Simulation summary

Q: What does r²SCAN give for Co on Pb's site in PbZrO3 (Pbam) (on the 4g site with 4 O neighbours at a mean 2.50 Å)?
A: The Co local moment for q = -2 (PAW sphere) is 1.34 μB.